DFT results

Q: What does transition-state theory on r²SCAN+rVV10 give for the etch step (*Si)2(*SiH)SiH + HCl(g) → (*Si)(*SiH)SiHCl + *SiH (HCl breaking the Si-Si back bond; biaxially strained by +2%) on (100) silicon with a 2×1 dimer reconstruction and every dimer atom singly H-terminated (A_cell = 1.23 nm²) (remark: this method missed its lab check on barriers)?
A: The log10 of the reaction rate per free site in s⁻¹ from the gas phase at 1 Torr and 25 °C is -14.6, the log10 of the reaction rate per free site in s⁻¹ from the gas phase at 1 Torr and 250 °C is -7.0, the log10 of the reaction rate per free site in s⁻¹ from the gas phase at 1 Torr and 600 °C is -2.8, the log10 of the rate constant in s⁻¹ for reaction from the adsorbed state at 25 °C is -8.4 and the log10 of the rate constant in s⁻¹ for reaction from the adsorbed state at 250 °C is 0.4.

Q: What does transition-state theory on rev-vdW-DF2//r²SCAN+rVV10 give for the reaction O-H* + MoO2Cl2 → O-MoO2Cl* + HCl (first ligand exchange) on Si0.5Ge0.5(100), with OH on each dimer's Si and H on its Ge, on alternate sides of the row (1.22 nm² cell) (remark: r2SCAN+rVV10 missed its lab check on barriers; one random arrangement of the alloy)?
A: The log10 of the reaction rate per free site in s⁻¹ from the gas at 1 Torr and 100 °C is 3.2, the log10 of the reaction rate per free site in s⁻¹ from the gas at 1 Torr and 200 °C is 2.6, the log10 of the reaction rate per free site in s⁻¹ from the gas at 1 Torr and 300 °C is 2.2, the log10 of the reaction rate per free site in s⁻¹ from the gas at 1 Torr and 400 °C is 1.9, the log10 of the rate constant in s⁻¹ from the adsorbed state at 100 °C is 6.6 and the log10 of the rate constant in s⁻¹ from the adsorbed state at 200 °C is 7.8.

Task: estimate the transition-state theory on rev-vdW-DF2//r²SCAN+rVV10 result for the reaction O-H* + Si(nPr)Cl3 → O-SiCl3* + C3H8 (first ligand exchange) on amorphous SiO2 with an areal OH density of 4.1 groups/nm² (in-plane supercell area 1.45 nm²) (remark: r2SCAN+rVV10 missed its lab check on barriers; one patch of a glass that a learned potential made).
Answer: log10 of the reaction rate per free site in s⁻¹ from the gas at 1 Torr and 100 °C -18.2, log10 of the reaction rate per free site in s⁻¹ from the gas at 1 Torr and 200 °C -14.5, log10 of the reaction rate per free site in s⁻¹ from the gas at 1 Torr and 300 °C -12.1, log10 of the reaction rate per free site in s⁻¹ from the gas at 1 Torr and 400 °C -10.4, log10 of the rate constant in s⁻¹ from the adsorbed state at 100 °C -14.2 and log10 of the rate constant in s⁻¹ from the adsorbed state at 200 °C -8.7

Task: estimate the transition-state theory on HSE06-D3(BJ)//r²SCAN+rVV10 with a ωB97M-V cluster correction result for the reaction SiH3CH3(g) → SiH2CH3* + H* (dissociative adsorption) at the two atoms of one dimer (bare Ge and bare Ge) on H-terminated Ge(001)-(2×1) except at the reaction site (in-plane supercell area 2.56 nm²) (remark: r2SCAN+rVV10 missed its lab check on barriers).
Answer: log10 of the reaction rate per free site in s⁻¹ from the gas at 1 Torr and 300 °C -1.0, log10 of the reaction rate per free site in s⁻¹ from the gas at 1 Torr and 400 °C -0.5, log10 of the reaction rate per free site in s⁻¹ from the gas at 1 Torr and 500 °C -0.2, log10 of the rate constant in s⁻¹ from the adsorbed state at 300 °C 5.2, log10 of the rate constant in s⁻¹ from the adsorbed state at 400 °C 6.2 and log10 of the rate constant in s⁻¹ from the adsorbed state at 500 °C 7.1

Q: What does transition-state theory on RPBE//r²SCAN+rVV10 give for the reaction N-AlCl2* + H → N-AlCl* + HCl (ligand's removal by a hydrogen atom; following N-H* + AlCl3 → N-AlCl2* + HCl; the grafted Al is bonded to one N and two NH2 of the surface) on AlN(10-10) surface with every top-layer Al capped by one NH2 and every top-layer N capped by one H (in-plane supercell area 0.93 nm²) (remark: not checked against measurements; the products lie above the transition state)?
A: The log10 of the reaction rate per free site in s⁻¹ from the gas at 1 Torr and 100 °C is -2.6, the log10 of the reaction rate per free site in s⁻¹ from the gas at 1 Torr and 200 °C is -0.9, the log10 of the reaction rate per free site in s⁻¹ from the gas at 1 Torr and 300 °C is 0.2 and the log10 of the reaction rate per free site in s⁻¹ from the gas at 1 Torr and 400 °C is 1.0.

Task: estimate the transition-state theory on r²SCAN+rVV10 result for the etch step CH3Cl(g) → CH3 (on 1 Pt) + Cl (on 3 Pt) (CH3Cl breaking its C-Cl bond) on bare Pt(111) (1.07 nm² cell) (remark: not checked against measurements; its electronic state is in doubt).
Answer: log10 of the reaction rate per free site (s⁻¹) from the gas at 1 Torr and 25 °C -8.2, log10 of the reaction rate per free site (s⁻¹) from the gas at 1 Torr and 250 °C -3.6, log10 of the reaction rate per free site (s⁻¹) from the gas at 1 Torr and 600 °C -1.0, log10 of the rate constant (s⁻¹) from the adsorbed state at 25 °C -8.1, log10 of the rate constant (s⁻¹) from the adsorbed state at 250 °C 0.6 and log10 of the rate constant (s⁻¹) from the adsorbed state at 600 °C 5.3

Task: estimate the transition-state theory on RPBE//r²SCAN+rVV10 result for the etch step (*N)2(*NH)SiF + H2O(g) → (*N)2SiF(OH)···*NH2 (H2O adding across the Si-N back bond (to *NH)) on F/NH-terminated β-Si3N4(0001) (6.0 F/nm², 6.0 NH/nm²) (A_cell = 1.50 nm²) (remark: r2SCAN+rVV10 missed its lab check on barriers).
Answer: log10 of the reaction rate per free site in s⁻¹ from the gas phase at 1 Torr and 25 °C -29.9, log10 of the reaction rate per free site in s⁻¹ from the gas phase at 1 Torr and 250 °C -16.3 and log10 of the reaction rate per free site in s⁻¹ from the gas phase at 1 Torr and 600 °C -9.0

Q: What does transition-state theory on rev-vdW-DF2//r²SCAN+rVV10 give for the reaction Si2H6(g) → Si2H5* + H* (dissociative adsorption) at the two atoms of one dimer (bare Si and bare Si) on clean Si(001)-2×1 having a lone arsenic atom in the subsurface position just under the site (in-plane supercell area 2.36 nm²) (remark: r2SCAN+rVV10 missed its lab check on barriers; a lower path may exist)?
A: The log10 of the reaction rate per free site in s⁻¹ from the gas at 1 Torr and 400 °C is 1.6, the log10 of the reaction rate per free site in s⁻¹ from the gas at 1 Torr and 600 °C is 1.7, the log10 of the reaction rate per free site in s⁻¹ from the gas at 1 Torr and 800 °C is 1.8, the log10 of the reaction rate per free site in s⁻¹ from the gas at 1 Torr and 1000 °C is 1.9, the log10 of the rate constant in s⁻¹ from the adsorbed state at 400 °C is 8.6 and the log10 of the rate constant in s⁻¹ from the adsorbed state at 600 °C is 9.5.